| Formula | Symmetry | System | Functional | Electron band mass [m_0] |
|---|---|---|---|---|
| Ge3Sn2SiN8 | Pm | [100] axis strained by +3%, remaining dimensions unchanged | PBEsol | 0.21 |